Calculated properties

Task: estimate the HSE result for Rh$_2$CuGe [P4/mmm].
Answer: lowest optical-branch frequency at the BZ center (negative for an imaginary mode) 92.40 1/cm